Computed values

Within r2SCAN+rVV10 with HSE06 band edges, a ZrB2 (10-11) (P6/mmm) contact on MgO (100) (Fm-3m) (remark: this method failed a lab check: a barrier's change between two metals on one substrate) is found to have an n-type Schottky barrier of 3.06 eV and a p-type Schottky barrier of 3.63 eV.
P4/mmm TiAl(110) on R-3m NaErS2(10-14) was studied in r2SCAN+rVV10 with HSE06 band edges (remark: this method failed a lab check: a barrier's change between two metals on one substrate; 4f levels left out), where its n-type Schottky barrier equals 0.67 eV and its p-type Schottky barrier equals 2.47 eV.
Within r2SCAN with HSE06 band edges, CaGe on Ga2AsSb (001) (remark: this method failed its lab check) is found to have an n-type Schottky barrier of -0.15 eV and a p-type Schottky barrier of 0.56 eV.
Within r2SCAN+rVV10 with HSE06 band edges, single-layer WSe2/Hf (0001) (remark: this method failed a lab check: a barrier's change between two contacts, against spectra) is found to have an n-type Schottky barrier of 0.737 eV and a p-type Schottky barrier of 1.012 eV.